Calculated properties

transition-state theory on r²SCAN+rVV10 predicts that the reaction MoCl5 → MoCl4* + Cl* at a full inhibitor layer of hexafluoroacetylacetone (enol) (bound by Hhfac → C5HO2F6* + ½ H2; 2.6 per nm²) on bare Mo(110) (1.54 nm² cell, gas at 10 Pa) (remark: not checked against measurements; from a constrained structure, not a true saddle; the top may be a constrained point on the way into the layer; with estimated vibrations) has an E_a(from adsorbed state, 400 °C) in the Arrhenius rate law of 0.73 eV, a log10 of the frequency factor for reaction of the adsorbed molecule in s⁻¹ at 400 °C of 12.2, a log10 of the rate constant from the adsorbed state in s⁻¹ at 400 °C of 6.7, a log10(k_rev/s⁻¹) at 400 °C of 2.5 and a base-10 logarithm of the per-site forward rate in s⁻¹ at 400 °C, assuming no reverse reaction of -2.5.

scalar-relativistic LDA predicts that a neutral Mg atom interacting with a neutral Fe atom in vacuum (most stable electronic state found within the spin-unrestricted approach) (remark: unlike r2SCAN's) has a N_α − N_β at R = 1 Å of 0.00, a N_α − N_β at R = 1.1 Å of 0.00, a N_α − N_β at R = 1.5 Å of 2 and a N_α − N_β at R = 1.6 Å of 2.

r²SCAN+rVV10 gives the reaction aniline → NHPh* + H* (by N-H scission, opening one of the surface's Si-O bonds) on α-cristobalite SiO2(101) with 4.9 NH2 per nm² (1.63 nm² cell) (remark: the slab has a lower form; the surface is metastable, as it has a lower form) a length of the H-O bond created by the reaction, measured in the product of 0.98 Å and a length of the N-Si bond created by the reaction, measured in the product of 1.75 Å.

rev-vdW-DF2 with HSE06 band edges predicts that Zr on In's site in ZnInGaO4 in R3m (with the pure elements as reservoirs) (remark: not checked against measurements) has a formation energy with the Fermi level at midgap of -5.80 eV and a ground-state defect charge for E_F − E_V = E_g/2 of 1 e.

HSE06 on r²SCAN geometries gives an O atom (bonded to 4 Ga at 1.84 to 2.30 Å) in amorphous gallium zinc oxide with an atomic Ga:Zn ratio of 5:1 (defect-free quenched configuration #2) (remark: such values missed their lab check; a learned potential made the glass) a ¹⁷O C_Q of 2.82 MHz.

DFT-r2SCAN gives V_O defect in amorphous In-Ga-Zn oxide, In/Ga/Zn = 1/4/1 (averaged over the O sites of 1 In + 2 Ga type) (remark: a learned potential made the glass; not checked against measurements) an energy offset from the mean O site, q = +2 of -0.05 eV.

rev-vdW-DF2 on r²SCAN+rVV10 geometries predicts that single Bi atom on freestanding 1H-phase WS2 monolayer with two S vacancies on opposite faces at nearest sites (remark: not checked against measurements) has an energy barrier for passing through the monolayer from the landing site of 5.52 eV.

rev-vdW-DF2 gives the saddle-point configuration for an inward H hop at the (Al,Ni)-terminated NiAl(110) surface (10.0 at./nm² of adsorbed H (7 per simulation cell), path linking the weakest-bound atom's most stable surface and subsurface (to 2.15 Å depth) sites, others as surface spectators) a frequency ν of the softer of the two H vibrations perpendicular to the diffusion path, host held fixed of 1303 cm⁻¹ and a H vibrational frequency (higher of two transverse modes, frozen lattice) of 1430 cm⁻¹.